{"compound": "orthorhombic AuCsSe3U", "space_group": "Cmcm, no. 63", "method": "PET-OMat-S (machine-learned potential)", "formation energy [eV/atom]": -1.03}
{"compound": "CuBi2S3F", "space_group": "P21/m", "method": "rev-vdW-DF2", "remark": "doubtful: it includes the strain energy of another functional's geometry", "formation energy [eV/atom]": -0.73}
{"compound": "monoclinic ClCoSe", "space_group": "C2/m, no. 12", "method": "r²SCAN+rVV10", "formation energy [eV/atom]": -0.66}
{"compound": "cubic HfIrLiSi", "space_group": "F-43m, no. 216", "method": "RPA@r²SCAN", "formation energy [eV/atom]": -0.80}